Formula	System	Theory	Result
the reaction CH3OH* + F* → CH3O* + HF* on Rh(111) precovered with 9.9 F per nm²	1.01 nm² cell	rev-vdW-DF2	stretched O-H bond length in the TS geometry (bond breaking) 1.92 Å; hydrogen-fluorine distance in the activated complex (bond being formed) 0.97 Å; ν‡ (magnitude of the imaginary frequency, fixed slab) 609 cm-1; q$_{Bader}$(ads) at the TS -0.14 e; ΔZPE‡ (forward) -0.09 eV
H$_{2}$O(ads) → OH(ads) + H(ads) on Ru(10-15) at a PhEt precoverage of 1.8 nm⁻²	1.69 nm² cell, PhEt: ethylbenzene	rev-vdW-DF2	stretched O-H bond length in the TS geometry (bond breaking) 1.38 Å; ν‡ (magnitude of the imaginary frequency, fixed slab) 1126 cm-1; q$_{Bader}$(ads) at the TS -0.37 e; ΔZPE‡ (forward) -0.19 eV
CF$_{2}$CCHC(CF$_{2}$)OH* → CF$_{2}$CCHC(CF$_{2}$)O* + H* on θ-CuAl$_{2}$(101) (Al/Cu-terminated)	-	rev-vdW-DF2	stretched O-H bond length in the TS geometry (bond breaking) 1.36 Å; ν‡ (magnitude of the imaginary frequency, fixed slab) 1072 cm-1; q$_{Bader}$(ads) at the TS -1.94 e; ΔZPE‡ (forward) -0.20 eV
H transfer from HCOOH* to Me-amd* to form HMe-amd* and HCOO* on Co(0001)	HMe-amd: N,N'-dimethylacetamidine, Me-amd: N,N'-dimethylacetamidinate	rev-vdW-DF2	stretched O-H bond length in the TS geometry (bond breaking) 1.16 Å; nitrogen-hydrogen distance in the activated complex (bond being formed) 1.38 Å; ν‡ (magnitude of the imaginary frequency, fixed slab) 710 cm-1; q$_{Bader}$(ads) at the TS -0.63 e; ΔZPE‡ (forward) -0.08 eV